| formula | space group | case | functional | remark | result | experiment |
|---|---|---|---|---|---|---|
| cubic LiBa₄Ir₃N₆ | Im3̄m, #229 | - | hybrid DFT (HSE06) | - | computed least direct gap 2.54 eV | - |
| orthorhombic dicalcium plumbide | Pnma, #62 | - | r2SCAN+rVV10 | - | bulk modulus 31 GPa | - |
| orthorhombic LiAlSi | Cmmm, #65 | - | DFT (r2SCAN) | - | formation energy 0.17 eV per atom | - |
| monoclinic Lu₄Ga₂O₉ | P2₁/c, #14 | wavelength: 213, thickness: 1200, diameter: 40, bias: 3, gap: HSE06, bands: semilocal | HSE06, with r2SCAN's spin-orbit correction | - | computed band gap in the photodiode 4.88 eV | - |
| hexagonal Zr₄InC₃ | P6₃/mmc, #194 | - | DFT (PBEsol) | - | density 6.98 g/cm³; energy above competing phases 2 meV/atom; states at Fermi level 0.24 per eV per atom | - |
| (110) tetragonal BeAl₂SiN₄ surface | I4̄, #82 | - | DFT (r2SCAN) | may be polar | surface energy 2.92 J/m² | - |
| Zr2TiO6 | Pbcn | - | G0W0 with spin-orbit coupling | - | computed band gap 5.33 eV | - |
| Cu2GeTe3 | Pm | - | r2SCAN+rVV10 | - | magnetic moment 0.00 μB per atom | - |
| orthorhombic magnesium fluoride | Pbcn, #60 | - | hybrid DFT (HSE06) | - | formation energy -3.68 eV per atom | MgF2 (sellaite, P42/mnm): formation enthalpy -1124.2 kJ/mol (298 K) |
| titanite-type CaSi2O5 | C2/c | - | DFT (r2SCAN) | - | magnetic moment 0.00 μB per atom | - |
| trigonal palladium disulfide | P3̄m1, #164 | - | HSE06+D3 | - | density 5.83 g/cm³; energy above competing phases 186 meV/atom | PdS2 (Pbca): density 4.75 g/cm³ |
| orthorhombic SiBS₃ | Cmc2₁, #36 | - | HSE06+D3 | - | volume 15.4 Å³ per atom | - |
| tetragonal Ta₄FeP | P4/mcc, #124 | - | DFT (r2SCAN) | - | density 14.37 g/cm³; energy above competing phases 148 meV/atom; cohesive energy 7.02 eV/atom; states at Fermi level 0.46 per eV per atom | density 14.45 g/cm³ (Nb4CoSi type, X-ray density, X-ray diffraction) |
| rhombohedral Ba₄SrTiNb₂O₁₂ | R3̄m, #166 | - | DFT (r2SCAN) | - | formation energy -3.23 eV per atom | - |
| cubic Mg₃NiO₄ | Pm3̄m, #221 | - | r2SCAN+U | - | free path beyond which half of the heat is carried at 300 K by the Boltzmann equation in r2SCAN+U 197.4 nm; share of the heat-carrying phonons' scattering that is by four-phonon collisions at 300 K by the Boltzmann equation in r2SCAN+U 5.8 %; rise in the lattice thermal conductivity in r2SCAN+U at 300 K with one isotope of each element 5.5 % | - |
| trigonal Ni₄Nb₂O₉ | P3̄c1, #165 | - | r2SCAN+U | - | density 5.91 g/cm³; energy above competing phases 22 meV/atom | - |